{"compound": "surface step Ni(CH2CHCH2)2(ads) → Ni(CH2CHCH2)(ads) + CH2CHCH2(ads) on Ni/Si-terminated NiSi(111) with a preadsorbed Cl coverage of 5.2 nm⁻²", "system": "1.16 nm² cell", "method": "rev-vdW-DF2", "remark": "the layer rearranges into a higher form than its reference, and a lower one may exist; the search may have missed a lower arrangement of the layer", "Ni-C distance in the transition state (breaking bond) [Å]": 3.08, "magnitude of the transition state's imaginary frequency (rigid slab) [cm-1]": 73, "net Bader charge on the adsorbate in the transition state [e]": -1.22, "zero-point correction to the forward barrier [eV]": -0.02}